r²SCAN+D3(BJ) run on C₂As₂F₁₂N₂Te₄ (P2₁/c, #14) finished: lattice constant a = 6.631 Å, lattice parameter b = 10.41 Å, lattice constant c = 12.88 Å, ρ_calc = 3.848 g/cc, mean NN distance = 1.803 Å, angle between the a and c axes of the conventional cell = 114.2 °